First-principles data

trigonal ordered AlP0.5Sb0.5 (P3m1, No. 156), neutral Vac(Al) (next to 1 P and 3 Sb), 36-atom cell by rev-vdW-DF2 -> theoretical gap between filled and empty levels 0.000 eV
cobalt, (111)-oriented film, about 14 Å thick, with Pt for the outermost Co by LDA (VWN) -> density of states within about 0.2 eV of the Fermi level 1.093 states/eV per atom, spin polarisation near the Fermi level -67.48 %, largest spin moment on one atom 1.807 μB
cubic diamond (carbon) by DFT-PBE -> theoretical band gap 4.17 eV [measured: band gap = 5.5 eV (diamond, 298 K)]
K3Sb (P63/mmc), (0001) surface, 5.3 Å film by DFT-PBEsol -> ionization potential 2.32 eV [measured: K3Sb (phase not stated): ionisation energy = 2.6 eV (film, photoelectric threshold energy, photoemission threshold)]
trigonal Sn2PbSSe2(10-10) slab (P-3m1, No. 164), 7.3 Å film by DFT-PBEsol -> ionization potential 4.91 eV
rhombohedral Ti2Hf2CN3(11-20) slab (R-3m, No. 166), 4.7 Å film by DFT (r2SCAN) -> density of states within about 0.2 eV of the Fermi level 0.489 states/eV per atom
Rh2Co2NiPtAl6 (Imm2) by DFT (r2SCAN) (remark: doubtful: it includes the strain energy of another functional's geometry) -> formation energy -0.85 eV per atom
Ta2NbAl9 (C2/m) by DFT-PBE (remark: doubtful: it includes the strain energy of another functional's geometry) -> formation energy -0.34 eV per atom
K3P (P63/mmc), neutral K vacancy (11-fold site), 24-atom cell by DFT (LDA) (remark: doubtful) -> net spin moment of the cell 1 μB
rhombohedral ordered In0.5Ga0.5S (R3m, No. 160), two-dimensional structure, 3 layers by DFT (r2SCAN) -> theoretical band gap 1.53 eV
NaFeAs (P4/nmm), (100) surface, 9.7 Å film by SCAN (remark: doubtful: it includes the strain energy of another functional's geometry) -> surface energy 1.15 J/m²
trigonal ordered W0.5Mo0.5S0.5Se1.5 (P3m1, No. 156), under -2% of biaxial strain in the (0001) plane by PBE+D3(BJ) -> lattice constant a 3.180 Å, lattice constant c 12.70 Å
rhombohedral Ti2CO (R-3m, No. 166) by MACE-MPA-0 (machine-learned potential) -> shear modulus (Hill average) 117.7 GPa, Young's modulus (Hill average) 298.2 GPa, elastic constant C11 391.3 GPa, elastic constant C12 128.8 GPa, elastic constant C13 124.3 GPa, elastic constant C33 377.9 GPa
trigonal Ga3In9Se6TeS5 (P31m, No. 157) by PBE+D3(BJ) -> density 5.017 g/cm³, mean distance to the nearest neighbour 2.567 Å, lattice constant a 6.784 Å, lattice constant c 16.65 Å, mean distance from S to its 3 nearest neighbours 2.536 Å, mean distance from Te to its 3 nearest neighbours 2.810 Å
NiCuAl2 (P4/mmm), (110) surface, 6.1 Å film by DFT-PBEsol -> work function 4.71 eV
MnPBr (Pca21), (100) surface, 8.8 Å film by PET-OMat-S (machine-learned potential) (remark: not the ground state) -> surface energy -0.13 J/m²